Computed values

V (space group Pm-3n), (001) surface, 8.9 Å film / r²SCAN+D3(BJ)-ATM / theoretical Eg: 0.00 eV; vs expt.: bulk V (phase not stated): band gap = 0 eV (metallic, no gap)